Computed values

PBEsol gives the fcc Rh(111) / D022 Al3Ti(112) junction (bottom layer named first, 13:3 surface-cell coincidence, residual strain ≤ 2.2%, close-packed rows at 21° to those of the preceding crystal) (remark: the same calculation in r2SCAN missed its lab check; an idealized interface) a work of adhesion between lower Rh and upper Al₃Ti of 4.53 J m⁻².

r2SCAN+rVV10 gives a periodic stack of TiO₂ and SiO₂ (100) layers sharing one rutile lattice (alternating 3 and 1 cation layers, stress-free, space group P2/m) (remark: not checked against measurements) an O character of the VBM of 0.99, a normalized projection of the CBM onto Ti atoms of 0.91 and a normalized projection of the CBM onto O atoms of 0.07.